Calculated properties

We ran rev-vdW-DF2//r2SCAN+rVV10 on the reaction O-H* + SiMe3(NHSiMe3) → O-SiMe3* + SiMe3(NH2) (SiMe3(NHSiMe3) = hexamethyldisilazane) on amorphous SiO2 with 4.1 OH per nm² (1.45 nm² cell) (remark: r2SCAN+rVV10 missed its lab check on barriers; one patch of a glass that a learned potential made; the reference surface relaxed to a lower form; the slab has a lower form) and found that its activation energy from the adsorbed state is 0.52 eV, its apparent activation energy relative to the separated reactants is -0.56 eV and its largest barrier from a minimum on the path itself is 0.64 eV.
When the reaction AsH2C(CH3)3(g) → AsHC(CH3)3* + H* (dissociative adsorption) at two neighbouring atoms of a step's edge (bare Si and bare Si) on H-covered Si(001)-(2×1) with unrebonded SB step edges, apart from the reacting sites (4.73 nm² cell) is calculated with rev-vdW-DF2//r2SCAN+rVV10 (remark: r2SCAN+rVV10 missed its lab check on barriers; a spin crossing wasn't calculated), the activation barrier relative to the adsorbed state is 0.11 eV, the TS energy vs. separated reactants is -1.03 eV and the ΔE‡_rev (referenced to an intermediate) is 1.57 eV.